Simulation summary

- bare Si(100), with buckled dimers (p(2×2)), surface Si atom (bonded to 3 Si, and to N of the adsorbate; 0.2 Å below the adsorbate-free surface's top heavy atom) beside reacted SiH2(NEt2)2 (split into C4H12NSi (on Si) and C4H10N (on Si)), coverage 0.42 per nm²: r2SCAN+rVV10 (remark: other products may be lower) shortest Si–Si bond 2.37 angstrom, longest Si-Si bond distance 2.42 angstrom, surface–adsorbate Si–N bond length 1.74 angstrom
- TiAlN₂ in I4₁/amd, Os diffusion via vacancies, ordered alloy, substitutional on the N site, paired with a N vacancy: optB86b-vdW on r2SCAN geometries (remark: the same calculation in r2SCAN missed its lab check) E_a for diffusion at constant c_v 2.22 eV
- aqueous conversion of [Sn(C2O4)(OH)]⁻ (distorted trigonal pyramidal, singlet, ligand bound by 2 carboxyl O) to [Sn(C2O4)(OH)(H2O)]⁻ (seesaw, singlet, ligand bound by 2 carboxyl O), balanced by liquid water; ligand, in any protonation state: oxalate: r2SCAN-D4/SMD//B3LYP-D4 with no outer waters (remark: not checked against measurements) standard Gibbs free energy change at 25 °C 5.9 kJ mol⁻¹
- alpha-quartz GeO₂ in P3₁21, Y-Y pair (Y_Ge–Y_Ge), charge -1, spin 1/2, about C1 symmetry, nucleus: Y with 6 O at 2.10 to 2.91 Å, part of the defect, 6.58 Å from the atom with the most spin: HSE06 (remark: this charge is never the stable one; the isotropic part lacks core polarization) ⁸⁹Y isotropic hyperfine coupling constant 0.03 MHz, A_dip(⁸⁹Y) (A∥ = A_iso + 2A_dip) -0.01 MHz
- C at the bcc W Σ19(116)[11̄0] STGB, interstitial solute, areal density 3.23 nm⁻²: PBEsol + spin-orbit coupling + Landauer transport (remark: the same calculation in r2SCAN missed its lab check on pure metals' clean boundaries; the functionals differ widely on the added resistance; may not be converged) segregation-induced change in GB specific resistance -0.020 fΩ m², areal resistance 1.40 fΩ m², average reflection probability R 53.2 %, Landauer–Büttiker conductance per unit area 0.3797 ×10¹⁵ S/m²
- Re_2 on θ-TaN(0001) terminated by 1 ML NH at the next N sites, most stable of the structures adsorbed flat: PBEsol (remark: an idealized termination; the flat form isn't level) minimum Re–Re distance within the cluster 2.21 angstrom, shortest interatomic distance to N in the surface 1.91 angstrom, cluster charge by Bader (QTAIM) partitioning 0.88 e, net Hirshfeld spin moment of the cluster 0.9 μ_B, E_adh, frozen free-cluster reference (positive = bound) 4.01 eV
- hydroxyl-covered anatase TiO₂(001) with a terminal OH density of 4.7 × 10¹⁴ cm⁻², N atom (in C4H13N2Si; bonded to 2 C and Si) of the adsorbed product of the step O-H* + SiH(NMe2)3 → O-SiH(NMe2)2* + HNMe2, θ = 0.78 nm⁻²: r2SCAN ΔSCF on r2SCAN+rVV10 geometries (remark: its lab check passed, but had no case like this; the real surface's full reconstruction is left out; the product may have lower forms) binding energy E_b of the nitrogen 1s level with respect to the vacuum level of the surface without adsorbates (calibrated to one measured line) 403.90 eV
- Ge-doped α-Ga₂O₃ (R-3c) with 6.25% of the Ga sites substituted (2.6×10²¹ cm⁻³), periodic dopants in the neutral charge state, lattice vectors of the r2SCAN-relaxed undoped host, spin-orbit effects omitted: r2SCAN (remark: not checked against measurements) rigid-band Fermi level above the CBM of the pristine host at the same electron density 1.804 eV, density of states at E_F with the host bands unperturbed and E_F shifted to give the same electron concentration 3e+21 per eV per cm³
- uncovered (0001) face of ruthenium, band of the Si-H stretch of SiH bonded to three Ru (one mode per cell) at the reacting site before the step SiH2* → SiH* + H* (earlier: SiH4 dissociates at its bond to H, then the fragment gives H to the face), cell area 1.0 nm²: r2SCAN+rVV10 (remark: not checked against measurements; one H had left the Si atom beforehand, which the equation doesn't show) surface-normal component of the infrared intensity per cell 40 km/mol
- pristine (001) facet of m-HfO₂, Al atom (in AlCl2; bonded to 2 Cl, and to 2 O of the surface) of reacted AlCl3 (split into AlCl2 (on Hf and O) and Cl (on Hf)), θ = 0.95 nm⁻²: r2SCAN ΔSCF on r2SCAN+rVV10 geometries (remark: its lab check passed, but had no case like this; the surface is metastable, as it has a lower form; its calibration, in a metal, may not carry over; other products may be lower) binding energy E_b of the aluminum 2p3/2 level with respect to the vacuum level of the surface without adsorbates (calibrated to one measured line) 79.46 eV
- a-InZnO (In:Zn = 5:1), O atom (bonded to 3 In; 2.57 Å from the defect) at an O vacancy holding one H (charge -1; as H on metal; the missing O was bonded to 4 In; nearest metals In at 2.0 Å, In at 2.2 Å, In at 2.3 Å, In at 2.4 Å and Zn at 3.3 Å): HSE06 on r2SCAN geometries (remark: such values missed their lab check; a learned potential made the glass; it may ionize in a larger cell; metals trap two of the electrons, and in HSE06 such forms are almost never as stable as charge +1) ¹⁷O quadrupole coupling C_Q (eQV_zz/h) 2.19 MHz
- Cd-substituted perovskite SrZrO₃ (1 Cd on Sr sites per 8 formula units), σ = 0, Pm, pseudocubic axes sorted a ≤ b ≤ c: r2SCAN+rVV10 (remark: not checked against measurements; includes local shifts around the defects) site-averaged Zr polar displacement δ_a 0.013 angstrom, b component of the average Zr polar displacement 0.003 angstrom, average polar displacement of Zr along c 0.000 angstrom
- HfZrO₄ in Pc, H-Al pair (Hᵢ–Al_Hf), polar orthorhombic phase, Hf and Zr in alternate (001) planes, charge -1, spin 1/2, about C1 symmetry, nucleus: Zr with 7 O at 2.07 to 2.25 Å, 3.54 Å from the atom with the most spin: DD-PBE0 on HSE06 geometries (remark: this charge is never the stable one) Voronoi spin population of the atom 0.025 electrons
- clean Ir(111) single-crystal surface, ordered monolayer of the carboxylic acid C13H10O2 (R-COOH → RCOO* + ½ H2, R = biphenyl-4-yl), 4.49 × 10¹⁴ molecules/cm², 2 per cell: BEEF-vdW on rev-vdW-DF2 geometries (remark: not checked against measurements) work function of the bare surface 5.72 eV
- reaction Zr(Cp)* → Zr* + (Cp)* on Al-terminated D023-ZrAl3(110): RPBE//rev-vdW-DF2 reaction barrier measured from the adsorbed reactant 2.55 eV
- uncovered (110) face of molybdenum, W atom (bonded to 5 Cl, and to 2 Mo of the surface) of intact adsorbed WCl5, θ = 0.89 nm⁻²: r2SCAN+rVV10 (remark: at best metastable, as a reacted form is lower) d_min(W–Cl) 2.39 angstrom, length of the longest tungsten–chlorine bond 2.55 angstrom, adsorbate–surface W–Mo bond length 2.59 angstrom, height above the topmost non-hydrogen atom of the adsorbate-free surface 2.2 angstrom
- 3C-GaP, H-N pair (Hᵢ–N_P), charge +1, C3v symmetry, local vibrational mode: the 2nd highest of 4, a bend or wag of H across its bond to N, 2-fold degenerate: r2SCAN fraction of the mode's kinetic energy localized on the defect's H atom 0.91, fraction of the mode's kinetic energy localized on the defect's N atom 0.09
- interstitial H in amorphous In-W oxide (In:W = 14:1), 156-atom sample no. 3, Fermi level at the conduction band minimum, against ½H2: r2SCAN (remark: a learned potential made the glass; the activation energy is too high, to judge by measurements on In-Ga-Zn oxides) combined formation (lowest) and long-range migration energy, E_f + E_b, in the +1 charge state -0.33 eV
- surface reaction AlH(CH₃)₂(ads) → Al(CH₃)₂(ads) + H(ads) on Al/Co-terminated CoAl(110) initially covered with CH₃ at 6.6 per nm², surface cell area 0.91 nm²: rev-vdW-DF2 (remark: this method puts whole depositions too far uphill; the layer rearranges into a higher form than its reference, and a lower one may exist; an adsorbed state may be short-lived) reaction energy E_rxn, non-interacting separate adsorbates 0.02 eV
- heavily manganese-doped 3C-SiC (F-43m, doping concentration 1.5×10²¹ cm⁻³, 3.12% C-site substitution), dopants neutral and periodically arranged, cell fixed at undoped r2SCAN, Wyckoff site symmetry m, no SOC: TASK on r2SCAN geometries (remark: not checked against measurements; another form is close in energy, and other methods may prefer it) theoretical mean energy of the lowest minority-spin Mn d level in the gap (above the valence band edge) 0.56 eV, theoretical bottom of the lowest minority-spin Mn d level in the gap (above the valence band edge) 0.36 eV, theoretical top of the lowest minority-spin Mn d level in the gap (above the valence band edge) 0.720 eV, filling of the lowest minority-spin Mn d level in the gap 100 %, share on Mn of the lowest minority-spin Mn d level in the gap 50 %
- amorphous In-Zn oxide (In:Zn = 1:2), Zn atom (bonded to 4 O; 3.90 Å from the defect) at an O vacancy with two H 4.1 and 4.2 Å away (charge 0; as two H on metals; the missing O was bonded to 4 In; the metals nearest to the vacant site are In at 2.3 Å, In at 2.6 Å, In at 2.6 Å, In at 2.8 Å and Zn at 3.0 Å): HSE06 on r2SCAN geometries (remark: such values missed their lab check; a learned potential made the glass) nuclear quadrupole coupling constant C_Q of ⁶⁷Zn 14.7 MHz
- wurtzite BeO in P63mc, B on Be's site next to a vacancy of O, charge +1, atom: Be with 3 O at 1.61 to 1.63 Å, 1.7 Å from the defect: PBEsol ΔSCF on r2SCAN geometries (remark: such values missed their lab check, which had only other elements) Be 1s core-level binding energy shift from the defect-free crystal 0.50 eV
- SiH₃Cl* on Si-terminated CoSi₂(111) at a preadsorbed Cp coverage of 4.0 nm⁻², surface cell area 1.49 nm²: rev-vdW-DF2 (remark: the layer has a lower arrangement that the search missed) longest Si–H bond in the adsorbed species 1.49 angstrom, d_Si–Cl of the adsorbed species 2.08 angstrom
- a-InGaO (In:Ga = 3:1), In atom (bonded to 6 O; 3.49 Å from the defect) at interstitial H (charge -1; as a hydroxyl; nearest metals In at 2.6 Å, In at 2.6 Å, In at 2.9 Å, In at 3.2 Å and In at 3.5 Å): HSE06 on r2SCAN geometries (remark: such values missed their lab check, which had only other elements; a learned potential made the glass; metals trap two of the electrons, and in HSE06 such forms are almost never as stable as charge +1) QCC C_Q for In-115 285 MHz
- first transition state for Ga-O bond cleavage by F⁻ in the Ga₂O₃ cluster model GaCl₂(H₂O)-OGa(OH)₂(H₂O) in water, 3 further explicit waters, etchant at 1 mol/L, a path on which the metal first binds the new group; at this point: Ga-F forms: ωB97M-V/SMD//B3LYP-D4 Ga-O Wiberg bond order (bond to the leaving group) 0.49, IAO atomic charge at the Ga centre 1.04 e, charge of the departing O atom in the intrinsic atomic orbital basis -0.83 e, Wiberg bond index of the forming Ga–F bond 0.14
- a Si dangling bond (backed by three Si) near the interface of Al2O3 on Si(001), 0.5 Å into the Si from interface 2, the lower (001) face of Si against Al2O3, total charge 0, reaction: Si• + H2 → Si-H + H: HSE06 (remark: one path at one site in one model; this method missed its lab check) ΔE of reaction, isolated reactants to isolated products 1.06 eV
- gaseous SH(NEtMe), name: (ethylmethylamido)hydridosulfur: binary-encounter-Bethe (BEB) theory on G0W0 levels//ωB97X-D3(BJ) (remark: this method missed its lab check) maximum total electron-impact ionization cross section 15.5 Å²
- hexagonal La₂O₃ in P3̄m1, vacancy-F pair (v_La–F_O), charge -3, spin 1/2, on the O site with 4 La at a mean 2.39 Å, about Cs symmetry, nucleus: La with 7 O at 2.33 to 2.70 Å, 3.87 Å from the atom with the most spin, mean of 2 alike: HSE06 (remark: hardly checked against measurements for such a metal; the orbital term is left out, and may be large; the isotropic part lacks core polarization) isotropic hyperfine constant a_iso of ¹³⁹La 17.8 MHz, anisotropic ¹³⁹La hyperfine coupling constant b (A∥ = a + 2b) -0.29 MHz
- hexagonal GaN, F-P pair (Fᵢ–P_N), C1 geometry, q = +3: PBEsol at r2SCAN's lattice (remark: the structure may be metastable in r2SCAN) length of the shortest P–N bond at the defect center 1.726 angstrom, length of the shortest F–Ga bond at the defect center 1.940 angstrom
- monoclinic ZrO₂, Ni atom occupying a Zr lattice site, charge 0, spin 1, about C1 symmetry, nucleus: Ni with 6 O at 1.86 to 2.18 Å, part of the defect and with the most spin: HSE06 (remark: not checked against measurements; a lower, rearranged state exists) nuclear quadrupole coupling constant e²qQ/h of ⁶¹Ni -29.9 MHz, quadrupolar asymmetry parameter η_Q 0.25
- reaction Ni(CH2CHCH2)2(g) + 2 SiH2I2(g) → NiSi(s) + SiI4(g) + 2 C2H4(g) + C2H2(g) + 2 H2(g): optB88-vdW//rev-vdW-DF2 (remark: this method missed its lab check, putting depositions too far uphill) reaction energy without zero-point or thermal corrections 0.75 eV, Gibbs reaction energy at 200 °C, all gases at 1 bar each -1.24 eV, Gibbs reaction energy at 300 °C, all gases at 1 bar each -1.62 eV, Gibbs reaction energy at 400 °C, all gases at 1 bar each -1.99 eV
- O vacancy with added 2 F near the interface of SiO2 on relaxed Si0.25Ge0.75(001), 0.0 angstroms inside the SiO₂ (amorphous) from interface 1: HISS (remark: one site in one model; shallow levels aren't counted) defect charge q stable over the whole Si₀.₂₅Ge₀.₇₅ bandgap 0.00 e